Calculated properties

initially bare Cu(100), then modified (added Cl: 1.0 per nm²), recoil ejection of Cu from the surface, kick along the outward normal to the Cu atom, which has 8 Cu-Cu and 1 Cu-Cl bonds to the surface and lies 1.67 Å below the highest atom, 1.01 nm² cell at 0 K by RPBE on r2SCAN geometries (remark: the same calculation in r2SCAN missed its lab check on differences between elements' cohesive energies) -> rigid dissociation energy for loss of neutral Cu (no atoms relaxed) 3.23 eV
clean Si(100)-p(2×2) buckled-dimer surface after addition of 1.7 HF per nm², recoil ejection of SiF from the surface, COM kick to SiF along the outward normal, 3 Si-Si bonds to slab, group's Si at depth 1.50 Å from topmost atom, A_cell = 1.18 nm², T = 0 K by r2SCAN+rVV10 on r2SCAN geometries (remark: the same calculation in r2SCAN missed its lab check on differences between elements' cohesive energies) -> neutral SiF removal energy at frozen geometry 6.43 eV
initially clean a-HfO2 carrying 0.8 HF per square nanometre, recoil ejection of HfF from the surface, outward momentum normal to the surface imparted to the entire HfF moiety, attached via 5 Hf–O bonds with its Hf lying 2.00 Å beneath the topmost atom, 1.19 nm² simulation cell, 0 K by HSE06 on r2SCAN geometries (remark: not checked against measurements; a learned potential made the glass) -> neutral HfF removal energy at frozen geometry 19.32 eV
initially clean TiN(100) with 2.8/nm² of its N exchanged for O, recoil ejection of TiO2 from the surface, TiO2 with its shared ligands kicked outward normal to the surface, its Ti bonded to 3 surface N atoms and its O atoms making 8 bonds to surface Ti, Ti 0.22 Å under the uppermost atom, 0.71 nm², 0 K by PBEsol on r2SCAN geometries (remark: not checked against measurements) -> neutral TiO2 removal energy at frozen geometry 16.89 eV
4.9 nm⁻² single-silanol α-cristobalite SiO2(101) modified by 4.9 nm⁻² HCl, recoil ejection of HCl from the surface, centre-of-mass kick of HCl away from the surface along its normal, not covalently bonded, H lying 0.34 Å below the highest atom, 1.63 nm² cell, 0 K by r2SCAN meta-GGA (remark: not checked against measurements) -> neutral HCl removal energy at frozen geometry 0.60 eV
α-Al2O3(0001) originally bare, then O → 2 F substitution at 5.1 per nm², recoil ejection of AlF from the surface, outward-normal kick to the whole AlF group, 2 Al-O and 2 Al-F bonds to the surface, Al 1.15 Å below the highest atom, 1.37 nm² cell, 0 K by HSE06 on r2SCAN geometries (remark: not checked against measurements) -> neutral AlF removal energy at frozen geometry 11.57 eV
4H-SiC(0001), with one H on each top Si atom, recoil ejection of SiH from the surface, kick 50° from the outward normal at a random open azimuth to the group SiH as a whole, which has 3 Si-C bonds to the surface and whose Si lies 1.49 Å below the highest atom, 0.98 nm² cell at 0 K by r2SCAN+rVV10 on r2SCAN geometries (remark: not checked against measurements) -> neutral SiH removal energy at frozen geometry 10.50 eV